{"compound": "germanium–germanium bond cleavage of Ge(OGeH₃)₂(GeH₃)–GeH₃ by HF₂⁻ in water, modelling germanium under its native oxide", "system": "1 M etchant, +3 explicit H2O, direct reaction, no adduct formed", "method": "ωB97M-V/SMD//B3LYP-D4", "remark": "this method missed its lab check", "electronic energy of the reactant complex relative to the isolated reactants [kJ/mol]": -44.7, "electronic energy of the first intermediate relative to the separated reactants (with the bond broken and a new group on the center) [kJ/mol]": 36.8, "ΔE(TS2) relative to separated reactants, Ge-F bond formation with H transfer [kJ/mol]": 55.9, "INT2 electronic energy relative to infinitely separated reactants (bond broken, new substituent on the central atom) [kJ/mol]": 44.0, "electronic energy of the hydrogen-transfer transition state (TS3) referenced to the infinitely separated reactants [kJ/mol]": 41.9, "product complex (PC) electronic energy relative to infinitely separated reactants [kJ/mol]": -76.2}
{"compound": "HO₂⁻-mediated Ge–Ge bond oxidation of the Ge model cluster Ge(GeH₃)(OH)F–GeH₃ in water", "system": "extra explicit H2O: 3, etchant: 1 mol/L, reaction type: multistep oxidation", "method": "ωB97M-V/SMD//B3LYP-D4", "remark": "this method missed its lab check", "electronic energy of the reactant complex relative to the isolated reactants [kJ/mol]": -54.3, "electronic energy of the first transition state (Ge-O bond formation) relative to the separated reactants [kJ/mol]": -41.1, "electronic energy of the intermediate adduct with respect to the isolated reactants [kJ/mol]": -82.1, "product complex (PC) electronic energy relative to infinitely separated reactants [kJ/mol]": -459.2}
{"compound": "the aqueous cleavage of the Si-N bond of SiF3-N(SiH3)2 (a cluster model of silicon nitride) by F⁻", "system": "6 further explicit waters, etchant at 1 mol/L, associative path", "method": "ωB97M-V/SMD//B3LYP-D4", "remark": "this method missed its lab check", "electronic energy of the reactant complex relative to the isolated reactants [kJ/mol]": -37.7, "ΔEel (separated reactants → INT1 adduct) [kJ/mol]": -103.2, "second-transition-state electronic energy ΔE measured from the isolated reactants (Si–O bond making) [kJ/mol]": -84.7, "ΔE_elec of INT2 (adduct) vs. separated reactants [kJ/mol]": -103.2, "relative electronic energy of TS3 (transfer of 2 H, separated reactants = 0) [kJ/mol]": -48.9, "electronic energy change from the isolated reactants to intermediate 3 (adduct) [kJ/mol]": -111.8}
{"compound": "aqueous cleavage of the Si-O bond of SiF-O at a corner of the cube Si8O12, whose other corners bear H (a cluster model of SiO2) by HF", "system": "with 3 extra explicit water molecules and 1 M etchant, via an associative route", "method": "ωB97M-V/SMD//B3LYP-D4", "remark": "this method missed its lab check", "electronic energy of the reactant complex relative to the isolated reactants [kJ/mol]": -23.3, "TS1 electronic energy relative to infinitely separated reactants (Si-F bond forming, 2 H transfers) [kJ/mol]": 2.1, "ΔEel (separated reactants → INT1 adduct) [kJ/mol]": -21.5, "TS2 electronic energy (H transfer, vs. free reactants) [kJ/mol]": -0.5, "ΔE_elec of INT2 (adduct) vs. separated reactants [kJ/mol]": -3.0, "electronic energy of the third transition state (Si–O bond breaking) with respect to the separated reactants [kJ/mol]": -3.4}
{"compound": "HF-mediated In–O bond scission in the In₂O₃ model cluster InCl₂(H₂O)-OIn(OH)₂(H₂O) in water", "system": "with 3 extra explicit water molecules and 1 M etchant, route where the new group first attaches to the metal", "method": "ωB97M-V/SMD//B3LYP-D4", "remark": "this method missed its lab check; includes the metal's uptake of water; the metal may hold too few waters; forms with a further bridge, which can be much lower, were left out", "electronic energy of the reactant complex relative to the isolated reactants [kJ/mol]": -140.4, "electronic energy of the first transition state (In-F bond formation) relative to the separated reactants [kJ/mol]": -125.2, "Eel(intermediate) − Eel(separated reactants) with the bond intact and a new non-H2O ligand on the metal [kJ/mol]": -145.8, "electronic energy of the indium–oxygen bond cleavage transition state (TS2) referenced to the infinitely separated reactants [kJ/mol]": -108.5, "product complex (PC) electronic energy relative to infinitely separated reactants [kJ/mol]": -117.5}
{"compound": "wet-chemical step in which aqueous OH⁻ breaks the Si-Cl bond on post-halogen-etch silicon (modeled as the cluster Si(SiH₃)₃-Cl)", "system": "no explicit water beyond the model, etchant concentration 1 mol·L⁻¹, direct mechanism, no adduct formed", "method": "ωB97M-V/SMD//B3LYP-D4", "remark": "this method missed its lab check; with so few waters the separated reactants lie too high, so the etchant seems too reactive", "electronic energy of the reactant complex relative to the isolated reactants [kJ/mol]": -8.8, "product complex (PC) electronic energy relative to infinitely separated reactants [kJ/mol]": -159.5}
{"compound": "Si–H bond of SiH₂(CH₃)–H, a cluster model of hydrogen-rich SiC or SiCO, cleaved by HF₂⁻ in water", "system": "with 3 extra explicit water molecules and 1 M etchant, via an associative route", "method": "ωB97M-V/SMD//B3LYP-D4", "remark": "this method missed its lab check", "electronic energy of the reactant complex relative to the isolated reactants [kJ/mol]": -14.5, "electronic energy of the first transition state (Si-F bond formation) relative to the separated reactants [kJ/mol]": 30.3, "electronic energy of the intermediate adduct with respect to the isolated reactants [kJ/mol]": 21.7, "relative electronic energy of TS2 (Si–H scission with H transfer, separated reactants = 0) [kJ/mol]": 29.8, "product complex (PC) electronic energy relative to infinitely separated reactants [kJ/mol]": -92.3}
{"compound": "the aqueous cleavage of the Si-Ge bond of Si(OH)-Ge at a corner of a ten-atom cage cut from silicon and capped with H, as on a (111) face, with Si elsewhere (a cluster model of SiGe) by water", "system": "3 further explicit waters, in pure water, direct path with no adduct", "method": "ωB97M-V/SMD//B3LYP-D4", "remark": "this method missed its lab check", "electronic energy of the reactant complex relative to the isolated reactants [kJ/mol]": -34.6, "electronic energy of the first transition state relative to the separated reactants (Si-O forms, Si-Ge breaks and H transfer) [kJ/mol]": 24.8, "Eel(INT, bond broken, new group on the center) − Eel(separated reactants) [kJ/mol]": 22.4, "TS2 electronic energy (H transfer, vs. free reactants) [kJ/mol]": 37.3, "product complex (PC) electronic energy relative to infinitely separated reactants [kJ/mol]": -87.1}
{"compound": "the aqueous cleavage of the Ge-F bond of Ge(OH)3-F by HF2⁻", "system": "3 further explicit waters, etchant at 1 mol/L, associative path", "method": "ωB97M-V/SMD//B3LYP-D4", "remark": "this method missed its lab check", "electronic energy of the reactant complex relative to the isolated reactants [kJ/mol]": -65.9, "electronic energy change from the isolated reactants to the first TS (germanium–fluorine bond formation and hydrogen transfer) [kJ/mol]": -53.9, "electronic energy of the intermediate adduct with respect to the isolated reactants [kJ/mol]": -92.1, "electronic energy of TS2 (Ge-F bond cleavage and H transfer) relative to the separated reactants [kJ/mol]": -56.7, "product complex (PC) electronic energy relative to infinitely separated reactants [kJ/mol]": -86.9}
{"compound": "neutral Zn–S bond hydrolysis in Zn(OH)(H₂O)₂–SH (ZnS cluster model) in water", "system": "extra explicit H2O: 3, medium: pure water, reaction: hydrolysis", "method": "ωB97M-V/SMD//B3LYP-D4", "remark": "this method missed its lab check; includes the metal's uptake of water; the metal may hold too few waters", "electronic energy of the reactant complex relative to the isolated reactants [kJ/mol]": -71.5, "electronic energy of the transition state relative to the separated reactants (Zn-O forms and Zn-S breaks) [kJ/mol]": -6.9, "product complex (PC) electronic energy relative to infinitely separated reactants [kJ/mol]": -5.3}
{"compound": "water attack on the Si-O bond of Si(OH)₂-O in the Si(OH)₂O(SiH₂O)₂ ring (cluster model for strained SiO₂), aided by NH₃, in aqueous solution", "system": "with 3 extra explicit water molecules and 1 M etchant, via an associative route", "method": "ωB97M-V/SMD//B3LYP-D4", "remark": "this method missed its lab check", "electronic energy of the reactant complex relative to the isolated reactants [kJ/mol]": -59.9, "electronic energy change from the isolated reactants to the first TS (silicon–oxygen bond formation and hydrogen transfer) [kJ/mol]": -20.3, "electronic energy of the intermediate adduct with respect to the isolated reactants [kJ/mol]": -43.4, "electronic energy of the silicon–oxygen bond cleavage transition state (TS2) referenced to the infinitely separated reactants [kJ/mol]": -24.7, "product complex (PC) electronic energy relative to infinitely separated reactants [kJ/mol]": -60.4}
{"compound": "the aqueous cleavage of the Ge-Si bond of Ge(OH)2-Si on an edge of a ten-atom cage cut from silicon and capped with H, as on a (100) face, with Si elsewhere (a cluster model of SiGe) by OH⁻", "system": "3 further explicit waters, etchant at 1 mol/L, associative path", "method": "ωB97M-V/SMD//B3LYP-D4", "remark": "this method missed its lab check", "electronic energy of the reactant complex relative to the isolated reactants [kJ/mol]": -69.2, "electronic energy of the first transition state (Ge-O bond formation) relative to the separated reactants [kJ/mol]": -40.2, "ΔEel (separated reactants → INT1 adduct) [kJ/mol]": -66.5, "INT2 electronic energy relative to infinitely separated reactants (bond broken, new substituent on the central atom) [kJ/mol]": -38.6, "electronic energy of the hydrogen-transfer transition state (TS3) referenced to the infinitely separated reactants [kJ/mol]": 7.7, "product complex (PC) electronic energy relative to infinitely separated reactants [kJ/mol]": -64.9}